DFT results

cubic CoSiGe [F-43m]; PET-OMat-S (machine-learned potential); volume 14.0 Å³/atom
Ta4MoCr [P4/mmm]; r2SCAN; volume 16.5 Å³/atom
tetragonal Co5Hf4Y [P4/mmm]; r2SCAN; volume 16.5 Å³/atom
Ga3AlPAs3 [Pmm2]; GFN1-xTB (tight binding); volume 23.1 Å³/atom
orthorhombic GaIn2Mg6 [Immm]; MACE-MPA-0 (machine-learned potential); volume 22.5 Å³/atom
rhombohedral Ag3PO3 [R3c]; MACE-MPA-0 (machine-learned potential); volume 14.0 Å³/atom
BaSrPdAl [R3m]; r2SCAN+D3(BJ); volume 35.9 Å³/atom
cubic Nb3Sr4LiO12 [Im-3m]; MACE-MPA-0 (machine-learned potential); volume 13.5 Å³/atom